Simulation summary

According to PET-OMAD-S (machine-learned potential), CsNaS (P42/mmc) has a stiffness matrix element C11 of 25.74 GPa, a stiffness matrix element C12 of 22.45 GPa, a stiffness matrix element C13 of 11.94 GPa, a stiffness matrix element C33 of 34.53 GPa and a stiffness matrix element C44 of -25.48 GPa.
At the PET-OMAD-S (machine-learned potential) level, Sn₃P₄ (P4̄3m) shows a stiffness matrix element C11 of -12.12 GPa, a stiffness matrix element C12 of -41.54 GPa and a stiffness matrix element C44 of -87.93 GPa.
According to PET-OMAD-S (machine-learned potential), AgSnBi (F4̄3m) has a stiffness matrix element C11 of 71.41 GPa, a stiffness matrix element C12 of 48.21 GPa and a stiffness matrix element C44 of -4.74 GPa.
According to SevenNet-0 (machine-learned potential), Sr2CuCoSi2 (P-4m2) has a stiffness matrix element C11 of 70.97 GPa, a stiffness matrix element C12 of 15.72 GPa, a stiffness matrix element C13 of 6.30 GPa, a stiffness matrix element C33 of -16.99 GPa and a stiffness matrix element C44 of 6.49 GPa.
At the PET-OMAD-S (machine-learned potential) level, Cu₂Ga (P3̄m1) shows a stiffness matrix element C11 of 192.4 GPa, a stiffness matrix element C12 of 109.4 GPa, a stiffness matrix element C13 of 64.67 GPa, a stiffness matrix element C33 of 213.2 GPa and a stiffness matrix element C44 of 22.34 GPa.
At the PET-MAD-S 1.6 (machine-learned potential) level, TiV₂ (I4/mmm) shows a stiffness matrix element C11 of 152.7 GPa, a stiffness matrix element C12 of 77.96 GPa, a stiffness matrix element C13 of 81.26 GPa, a stiffness matrix element C33 of 186.2 GPa and a stiffness matrix element C44 of -11.09 GPa.
At the hybrid DFT (HSE06) level, TiRh2Al (P4/mmm) (remark: doubtful: the cell is unstable against strain in DFT) shows a stiffness matrix element C11 of 222.1 GPa, a stiffness matrix element C12 of 278.7 GPa, a stiffness matrix element C13 of 133.5 GPa, a stiffness matrix element C33 of 394.8 GPa and a stiffness matrix element C44 of 87.30 GPa.
At the MACE-MPA-0 (machine-learned potential) level, TiCu2Ni2 (I4/mmm) (remark: doubtful: the cell is unstable against strain in DFT) shows a stiffness matrix element C11 of 141.8 GPa, a stiffness matrix element C12 of 171.8 GPa, a stiffness matrix element C13 of 139.3 GPa, a stiffness matrix element C33 of 271.8 GPa and a stiffness matrix element C44 of 76.59 GPa.
According to DFT (PBEsol), PdPbCl₆ (R3̄m) has a stiffness matrix element C11 of 6.28 GPa, a stiffness matrix element C12 of 2.91 GPa, a stiffness matrix element C13 of 8.45 GPa, a stiffness matrix element C33 of 62.87 GPa and a stiffness matrix element C44 of 8.81 GPa.
At the SevenNet-0 (machine-learned potential) level, SrVF6 (R-3m) shows a stiffness matrix element C11 of 51.63 GPa, a stiffness matrix element C12 of 70.05 GPa, a stiffness matrix element C13 of 37.58 GPa, a stiffness matrix element C33 of 96.54 GPa and a stiffness matrix element C44 of 2.52 GPa.
According to DFT (PBEsol), Pb2HgS2Se (P-3m1) (remark: doubtful: the cell is unstable against strain in DFT) has a stiffness matrix element C11 of 68.34 GPa, a stiffness matrix element C12 of 74.14 GPa, a stiffness matrix element C13 of 51.16 GPa, a stiffness matrix element C33 of 84.12 GPa and a stiffness matrix element C44 of -4.45 GPa.
At the DFT (PBEsol) level, ZrIrAl (P6₃/mmc) (remark: doubtful: the cell is unstable against strain in DFT) shows a stiffness matrix element C11 of 165.1 GPa, a stiffness matrix element C12 of 266.6 GPa, a stiffness matrix element C13 of 102.5 GPa, a stiffness matrix element C33 of 284.4 GPa and a stiffness matrix element C44 of 30.26 GPa.
According to DFT (PBEsol), Ta5Hg (P4/mmm) (remark: doubtful: the cell is unstable against strain in DFT) has a stiffness matrix element C11 of 282.1 GPa, a stiffness matrix element C12 of 170.8 GPa, a stiffness matrix element C13 of 129.8 GPa, a stiffness matrix element C33 of 289.0 GPa and a stiffness matrix element C44 of 34.71 GPa.
At the SevenNet-0 (machine-learned potential) level, ordered K₁.₅Na₀.₅S (P4̄m2) shows a stiffness matrix element C11 of 29.40 GPa, a stiffness matrix element C12 of 21.00 GPa, a stiffness matrix element C13 of 12.80 GPa, a stiffness matrix element C33 of 35.09 GPa and a stiffness matrix element C44 of -1.27 GPa.
At the CHGNet 0.3.0 (machine-learned potential) level, CuPtO₃ (R3̄) shows a stiffness matrix element C11 of 196.9 GPa, a stiffness matrix element C12 of 117.9 GPa, a stiffness matrix element C13 of 81.26 GPa, a stiffness matrix element C33 of 108.9 GPa and a stiffness matrix element C44 of -4.41 GPa.
According to SevenNet-l3i5 (machine-learned potential), ZnPb₂Se₃ (P3̄m1) has a stiffness matrix element C11 of 45.49 GPa, a stiffness matrix element C12 of 69.42 GPa, a stiffness matrix element C13 of 42.90 GPa, a stiffness matrix element C33 of 90.92 GPa and a stiffness matrix element C44 of 11.97 GPa.